alpha-magnesium, -1% biaxial strain parallel to (0001) | GGA-PBEsol (remark: without LO-TO splitting) | highest zone-center phonon frequency: 259 cm⁻¹ [experiment: unstrained Mg (hcp, P63/mmc): highest zone-centre phonon 7.23 THz (290 K, Γ3+ mode, from force-constant fit to measured phonon data)]
InGaAl2N4 (P3m1), +3% uniaxial strain along [0001], other dimensions held | GGA-PBE (remark: without LO-TO splitting) | highest zone-center phonon frequency: 743 cm⁻¹
fergusonite YNbO4 (C2/c) | r²SCAN (remark: without LO-TO splitting) | highest zone-center phonon frequency: 811 cm⁻¹ [experiment: highest zone-centre phonon 815 cm⁻¹ (M fergusonite (monoclinic), powder, Raman-active modes only, Raman spectroscopy)]
tungsten disulfide (WS2), ultrathin sheet, uniaxially strained in-plane by +3.2%, normal to a shortest lattice vector | GGA-PBE (remark: without LO-TO splitting) | highest zone-center phonon frequency: 419 cm⁻¹
orthorhombic TaW (Cmmm, #65) | r²SCAN (remark: without LO-TO splitting) | highest zone-center phonon frequency: 196 cm⁻¹
rhombohedral ordered Sn0.25Si0.75 (R3m, #160) | GGA-PBEsol (remark: without LO-TO splitting) | highest zone-center phonon frequency: 465 cm⁻¹
orthorhombic AuPb2Sn2 (Ccc2, #37) | MACE-MPA-0 (machine-learned potential) (remark: without LO-TO splitting) | highest zone-center phonon frequency: 108 cm⁻¹
delta-TiCu | vdW-DF-cx (remark: without LO-TO splitting) | highest zone-center phonon frequency: 248 cm⁻¹